Computed values

Calculations on the (100) surface plane of BaPtAuBiSb (#11) (9.8 Å slab) with r2SCAN+SOC yield a work function of 3.7 eV.

With HSE06, we obtain for the (100) surface plane of Cs2SnCl3Br (#107) (5.5 Å slab) an average nearest-neighbor distance of 2.932 Å, a slab thickness between the outermost nuclei of 2.643 Å and a minimum nearest-neighbour distance of 2.573 Å.

Calculations on WMoSSe3 (P21/m) with HSE06+D3 yield an average spacing between adjacent layers of 6.503 Å.

With r²SCAN, we obtain for LuY2Co9 (#166) a mean atomic volume of 14 A^3/atom.

With HSE12, we obtain for the (101) surface of Ti5WRu4 (P4/mmm) (9.0 Å film) a DOS within ~0.2 eV of EF of 0.284 states/eV per atom.

Calculations on the (100) surface plane of Ag3SiTe4 (#121) (9.2 Å slab) with MACE-MPA-0 (machine-learned potential) (remark: doubtful: the cells may differ in a second way, such as a distortion that only some of them made, so their differences needn't come from the stated change) yield a γ_surf of 0.3 J/m².

With HSE06, we obtain for NbFeNi2 (#139) (remark: doubtful: it includes the strain energy of another functional's geometry) a ΔHf of -0.1 eV atom⁻¹.

Calculations on stannite Cu2CdGeSe4 with HISS yield a theoretical energy separation between the highest filled and lowest empty states of 1.260 eV.

Calculations on CsRbHOCl (#8) with MACE-MPA-0 (machine-learned potential) (remark: doubtful; without LO-TO splitting) yield a highest Γ-point phonon frequency of 3677 cm-1.

Calculations on substitutional lithium on the magnesium site in MgPt5As (#123) (substitution level 1/4) with PET-OMAD-S (machine-learned potential) yield an energy of substitution of 1.0 eV.

With r²SCAN, we obtain for a neutral tin vacancy (9-fold site) in SrPdSn3 (#107) (supercell of 25 atoms) a DOS within ~0.4 eV of EF of 0.354 states/eV per atom.

Calculations on SrIr2SnSb (P4/nmm) with PET-OMAD-S (machine-learned potential) yield a c44 of 38.31 GPa and a Poisson's ratio (Voigt–Reuss–Hill average) of 0.359.

Calculations on MgCu9Sn2 (R-3m) with r²SCAN yield a ΔHf of 0.0 eV atom⁻¹.

Calculations on the (101) surface plane of BaCo2B2 (#139) (13.7 Å slab) with HSE06 yield a work function of 3.6 eV.

Calculations on Al2B2PSbAs2 (#1) with r²SCAN (remark: doubtful: the gap is so narrow that the bands may be inverted) yield a harmonic mean of the directional hole effective masses of 0.246 m₀.

Calculations on Pd4AgSn (#12) with PBEsol yield a DOS within ~0.2 eV of EF of 0.419 states/eV per atom, a shear modulus (VRH average) of 45.99 GPa, a Young's modulus (Voigt–Reuss–Hill average) of 126.6 GPa, a Poisson's ratio (Voigt–Reuss–Hill average) of 0.376, a longitudinal acoustic velocity (polycrystalline average) of 4.482 km s⁻¹ and a transverse sound velocity vt of the polycrystalline aggregate of 1.996 km s⁻¹.

Calculations on a (001) slab of FeAs (thickness: approx. 9 Å) with HISS (remark: not the ground state; doubtful) yield a work function of 5.0 eV.

Calculations on the (001) surface plane of RhAsTe (#198) (15.4 Å slab) with vdW-DF-cx (remark: doubtful: it includes the strain energy of another functional's geometry) yield a γ_surf of 1.3 J/m².

Calculations on the (100) surface plane of Mg6RhAg (#139) (6.8 Å slab) with rev-vdW-DF2 yield a work function of 4.0 eV.

With PET-OMat-S (machine-learned potential), we obtain for substitutional cadmium on the calcium site in CaAl4 (#139) (substitution level 1/9) an energy of substitution of 2.0 eV.

Calculations on ScInGaN3 (#12) with LAK yield a theoretical largest energy gap near the Fermi level of 2.347 eV and a theoretical energy separation between the highest filled and lowest empty states of 2.347 eV.

With PBEsol, we obtain for a neutral zinc vacancy in Mg7Zn (#187) (48-atom cell, Zn-rich growth conditions) (remark: doubtful) an energy of formation of 0.9 eV.

With HSE06, we obtain for Y2ScIn3Se6 (#12) a ΔHf of -1.4 eV atom⁻¹.

Calculations on the (010) surface plane of CsSnSb (#12) (8.9 Å slab) with HISS yield a theoretical energy gap of 0.8 eV.